Computed values

[DD-RSH-CAM] 2H-WS2 in P63/mmc, Ca on W's site: acceptor ionization energy (0/-) = 0.21 eV, (0/-) thermodynamic transition level below the conduction band edge = 1.41 eV, (-/2-) thermodynamic transition level above the valence band edge = 0.84 eV, (-/2-) thermodynamic transition level below the conduction band edge = 0.78 eV
[LC-ωPBE-D3(BJ)/SMD//B3LYP-D4] the aqueous reaction CH3C(O)OOH + SiH(OH)(NH2)(SiH3) → CH3COOH + Si(OH)2(NH2)(SiH3), undissociated molecules at 1 mol/L in pure water, no explicit solvent (remark: checked against only a few measurements): reaction Gibbs energy Δ_rG at 25 °C = -447.9 kJ mol⁻¹
[HSE06 ΔSCF on r2SCAN geometries] zinc-blende InP in F-43m, Ge_P defect, charge -1, atom: In with 1 Ge at 2.55 Å and 3 P at 2.58 Å, 2.5 Å from the defect (remark: such values missed their lab check, which had only other elements; one k-point can split like atoms by about 0.3 eV): In 3d binding energy shift with respect to the pristine bulk = -0.63 eV
[HISS] m-HfO2, V_O defect, on the O site with 3 Hf neighbours at a mean 2.08 Å, net spin 0 μB at charge +2 and 1 μB at charge +1 (remark: such values missed their lab check): Franck–Condon energy E_FC in final charge state +2, from the ground-state geometry of initial charge state +1 = 1.35 eV, Huang-Rhys parameter for charge state +2, from the relaxed geometry of charge state +1 = 45, ħω_eff, charge state q = +2, along the +2/+1 configuration coordinate = 26 meV, Franck–Condon energy E_FC in final charge state +1, from the ground-state geometry of initial charge state +2 = 1.35 eV, Huang-Rhys parameter for charge state +1, from the relaxed geometry of charge state +2 = 43, ħω_eff, charge state q = +1, along the +2/+1 configuration coordinate = 27 meV
[r2SCAN+rVV10//rev-vdW-DF2] the reaction cyclo[CH(CH(CH3)2)CH2CH2CH(CH3)CH2CH2]* → cyclo[C(CH(CH3)2)CH2CH2CH(CH3)CH2CH2]* + H* on Ru(10-11) (remark: the same calculation in rev-vdW-DF2 missed its lab check; a lower path, on which other bonds change too, may exist): activation energy (E_a) relative to the adsorbed reactant state = 1.27 eV, transition-state energy relative to the gas-phase reactant = -0.26 eV
[vdW-DF2] atomic F adsorbed on θ-TaN(0001), with a full layer of NH in the places of the next N, coverage 1.12 per nm² (remark: not checked against measurements; an idealized termination; at best metastable, as a reacted form is lower in r2SCAN+rVV10; a bond of the surface opens): adsorption energy, negative when adsorption is favourable = -4.02 eV, ΔE_ads relative to ½ F2(g) = -3.11 eV
[rev-vdW-DF2] P in place of one Rh atom 2.2 Å below the Rh(111) surface: vertical position of P above the clean surface's outermost atoms = -1.87 Å, P displacement from the ideal lattice site = 0.35 Å, closest phosphorus–rhodium contact distance = 2.39 Å, QTAIM charge of P = 0.14 e, largest shift in a host atom's position = 0.09 Å
[r2SCAN] wurtzite GaN, H_i defect, charge -1, atom: Ga with 1 H at 1.82 Å and 4 N at 1.97 to 2.03 Å, 1.8 Å from the defect: ground-state Bader charge of Ga = 1.63 e, shift in the QTAIM atomic charge of Ga from its value in the defect-free crystal = 0.02 e
[r2SCAN+rVV10] dehydrated a-SiO2 (1.4 free OH nm⁻², strained and exposed Si), reaction Si2H6 → SiH2(SiH3)* + H* (opening one of the surface's Si-O bonds), 1.45 nm² cell (remark: this method missed its lab check on barriers; one patch of a glass that a learned potential made; the slab has a lower form): apparent barrier (transition state vs. separated reactants) = -0.16 eV
[r2SCAN] H_i near the SiO2/Si0.75Ge0.25(110) interface, Si0.75Ge0.25 coherently strained to Si, 5.2 Å into the amorphous SiO2 from interface 2, bonded to 1 O at charge +1, bonded to 1 Si at charge -1 (remark: one site in one model; the same calculation in HSE06 missed its lab check): effective correlation energy U_eff at charge state 0 = -0.98 eV
[CCSD(T)//PBE0-D3(BJ)] gas-phase reaction Ir(EtCp)(chd) → Ir(cyclo[C(CH2)CHCHCHCH])(chd) + CH3, chd: 1,3-cyclohexadiene (remark: not checked against measurements): enthalpy change for the reaction at 298 K = 338.2 kJ mol⁻¹
[r2SCAN] NiSi in Pnma, In migration by the vacancy mechanism, on Si's site, paired with a vacancy of Si, axes b < a < c (remark: not checked against measurements; an upper bound; activation energies built on it missed their lab check): migration energy along [010] = 1.50 eV, upper limit on the migration energy for diffusion in all three dimensions = 1.75 eV, maximum saddle-point energy of the dopant-moving jumps, with the lowest dopant–vacancy pair as zero = 0.43 eV
[rev-vdW-DF2//r2SCAN+rVV10] clean AlN (11-20) facet, reaction SiH4(g) → SiH3* + H* (dissociative adsorption; SiH3 goes to the N atom and H to the Al atom) at two bonded surface atoms (bare Al and bare N), 1.07 nm² cell (remark: r2SCAN+rVV10 missed its lab check on barriers): E_a (relative to the adsorbed state) = 0.07 eV, apparent activation energy (TS relative to the separated reactants) = -0.68 eV, ΔE‡_rev = 0.89 eV
[PBEsol ΔSCF on r2SCAN+rVV10 geometries] Al2O3 (amorphous, bare surface), surface Al atom (bonded to 3 O; 0.5 Å below the surface's top heavy atom) (remark: one small patch, and a learned potential made the glass): Al 2p3/2 CLS relative to the substrate component = 0.05 eV
[r2SCAN on HSE06 geometries] monoclinic ZrO2 in P2_1/c, Cu_Zr defect, charge +1, spin 1, about C1 symmetry, nucleus: Zr with 7 O at 2.04 to 2.36 Å, 2.36 Å from the atom with the most spin (remark: hardly checked against measurements for such a metal; a lower, rearranged state exists; the isotropic part is numerically unsure by about 3 MHz; the isotropic part lacks core polarization; in a test radical the isotropic part was over 25% off the all-electron value): ⁹¹Zr isotropic hyperfine coupling constant = 9.02 MHz
[r2SCAN] a-InGaZnO4 cooled at a rate of 3 × 10¹² K/s, Ga atom (bonded to 5 O; 3.93 Å from the defect) at an O vacancy holding two H (charge 0; as two H on metals; the missing O was bonded to 1 In, 1 Ga and 2 Zn; nearest metals Ga at 1.9 Å, Zn at 2.2 Å, In at 2.4 Å, Zn at 2.5 Å and Ga at 3.5 Å) (remark: not checked against measurements; a learned potential made the glass; with the core hole its sign may differ): initial-state Ga 1s core-level binding energy shift relative to the Ga average in the defect-free film = -0.60 eV, initial-state gallium 1s core-electron binding energy minus that of the same atom without the defect = 0.00 eV